beta-Si3N4 (P63/m), +2.4% biaxial strain in the (0001) plane; MACE-MPA-0+D3(BJ) (machine-learned potential); energy relative to the unstrained cell 19.92 meV/atom; mean in-plane stress, positive in tension 12.36 GPa
HfPtSi (No. 216), under uniaxial strain of +2% in the [001] direction; PET-OMAD-S+D3(BJ) (machine-learned potential); energy relative to the unstrained cell 3.175 meV/atom; uniaxial stress, positive in tension 2.795 GPa
I2O6Zn (No. 4), biaxial ε∥ = +1.5%, (001) plane; PBEsol; energy relative to the unstrained cell 0.832 meV/atom; mean in-plane stress, positive in tension 0.862 GPa
C2K2Pd (No. 164), biaxial ε∥ = -0.75%, (10-10) plane; r2SCAN; energy relative to the unstrained cell 1.415 meV/atom; mean in-plane stress, positive in tension -1.171 GPa
HfN3Ti2 (No. 12), biaxial ε∥ = -3%, (001) plane; PET-OMat-S (machine-learned potential); energy relative to the unstrained cell 29.40 meV/atom; mean in-plane stress, positive in tension -15.82 GPa
O6PbSc2Zr (No. 31), under uniaxial strain of +4.5% in the [100] direction; MACE-MPA-0 (machine-learned potential); energy relative to the unstrained cell 11.31 meV/atom; uniaxial stress, positive in tension 5.999 GPa
orthorhombic HNaO, biaxial ε∥ = +1.5%, (001) plane; PBEsol; energy relative to the unstrained cell 0.773 meV/atom; mean in-plane stress, positive in tension 0.948 GPa
TaNbCo6 (P4/mmm), -0.8% biaxial strain in the (001) plane; MACE-MPA-0 (machine-learned potential); energy relative to the unstrained cell 1.662 meV/atom; mean in-plane stress, positive in tension -2.766 GPa
3C-SiC (F-43m), +1% biaxial strain in the (001) plane; PBE; energy relative to the unstrained cell 2.357 meV/atom; mean in-plane stress, positive in tension 4.115 GPa
Ir5Ru3 (No. 38), biaxial ε∥ = +1.2%, (001) plane; r2SCAN; energy relative to the unstrained cell 8.475 meV/atom; mean in-plane stress, positive in tension 8.152 GPa
AlCu2InO4 (No. 187), under uniaxial strain of -1% in the [0001] direction; PET-OMat-S (machine-learned potential); energy relative to the unstrained cell 1.213 meV/atom; uniaxial stress, positive in tension -3.240 GPa
Ge2Sb2Se5 (Cm), +0.8% biaxial strain in the (010) plane; r2SCAN; energy relative to the unstrained cell 0.653 meV/atom; mean in-plane stress, positive in tension 0.540 GPa
cubic O3SrTi (No. 221), ε = +3% along [001], all other strain components zero; PET-OMat-S (machine-learned potential); energy relative to the unstrained cell 9.621 meV/atom; uniaxial stress, positive in tension 7.949 GPa
ordered Ge0.5Si4.5C (No. 156), biaxial ε∥ = +2.25%, (0001) plane; PET-MAD-S 1.6 (machine-learned potential); energy relative to the unstrained cell 10.28 meV/atom; mean in-plane stress, positive in tension 4.153 GPa
As2Ga7P5 (No. 160), biaxial ε∥ = +1.5%, (10-10) plane; SevenNet-0 (machine-learned potential); energy relative to the unstrained cell 3.550 meV/atom; mean in-plane stress, positive in tension 1.736 GPa
CdF3H3Ti (No. 47), under uniaxial strain of +1.2% in the [010] direction; SevenNet-0 (machine-learned potential); energy relative to the unstrained cell 1.231 meV/atom; uniaxial stress, positive in tension 1.801 GPa
ordered Ga0.5Al0.5P (No. 115), under uniaxial strain of +1.5% in the [100] direction; GFN1-xTB (tight binding); energy relative to the unstrained cell 1.507 meV/atom; uniaxial stress, positive in tension 1.464 GPa
AgCrSe2 (No. 160), biaxial ε∥ = -1.5%, (11-20) plane; PET-OMat-S (machine-learned potential); energy relative to the unstrained cell 3.546 meV/atom; mean in-plane stress, positive in tension -1.785 GPa
cubic Rb3Bi (Fm-3m), -0.75% uniaxial strain along [111]; LDA; energy relative to the unstrained cell 0.221 meV/atom; uniaxial stress, positive in tension -0.223 GPa
W2S3Se (Cm), +2% biaxial strain in the (100) plane; PBE0 (remark: doubtful: it includes the strain energy of another functional's geometry); energy relative to the unstrained cell 11.86 meV/atom
Hf3S3Se7Zr2 (No. 156), biaxial ε∥ = -1.5%, (0001) plane; r2SCAN+D3(BJ); energy relative to the unstrained cell 5.462 meV/atom; mean in-plane stress, positive in tension -2.435 GPa
F6KRbRh (No. 216), under uniaxial strain of -1.5% in the [001] direction; SevenNet-l3i5 (machine-learned potential); energy relative to the unstrained cell 0.214 meV/atom; uniaxial stress, positive in tension -0.252 GPa
Pb3ZrTi2O9 (P4mm), +3% biaxial strain in the (001) plane; SevenNet-l3i5 (machine-learned potential); energy relative to the unstrained cell 5.673 meV/atom; mean in-plane stress, positive in tension 2.362 GPa
GaNbO7Sr3 (No. 107), +2% (001) biaxial strain, out-of-plane dimension fixed; MACE-MPA-0 (machine-learned potential); energy relative to the unstrained cell 10.16 meV/atom; mean in-plane stress, positive in tension 5.396 GPa